Simulation summary

## F-terminated Si(100)-(2×1) (one F per dimer atom), one impact of a neutral 50 eV Ar atom, 0° incidence, line of flight 1.28 Å from F located 1.5 Å above the top and 1.26 Å from Si located at the top, surface temperature 0 K, at the frame of greatest force on the projectile
DFT-r2SCAN results
remark: not checked against measurements; one trajectory, not a mean
potential energy U, with U = 0 for the slab at rest and the projectile infinitely far away: 19.64 eV